An added Al atom (bonded to 2 O at 1.79 to 1.82 Å and 1 Ti at 2.99 Å; 2.0 Å into the amorphous SiO2 from the electrode's outer plane) at Al on N's site (2.0 Å into the amorphous SiO2 from the electrode's outer plane) in a stack of a-SiO2 between two TiN(001) contacts (1.7 extra O/nm²) was studied in r2SCAN ΔSCF (remark: atoms' shifts narrowly missed their lab check; one small model of the interface; atoms move off their sites; the oxide's binding energies are probably too high), where its Al 2p BE (vs. EF, calibrated to one measured line) equals 73.41 eV.
An Al atom (bonded to 4 O at 1.78 to 1.90 Å and 1 Mo at 3.14 Å; 2.2 Å from the defect's centre; 2.4 Å into the amorphous Al2O3 from the electrode's outer plane) at an O vacancy (1.2 Å outside the electrode's outer plane) in a stack of Mo(110)/amorphous Al2O3/Mo(110) with an excess of 6.2 O atoms nm⁻² was studied in r2SCAN ΔSCF (remark: atoms' shifts narrowly missed their lab check; one small model of the interface; the stack has a lower, rebuilt form; the oxide's binding energies are probably too high), where its Al 2p BE (vs. EF, calibrated to one measured line) equals 74.27 eV.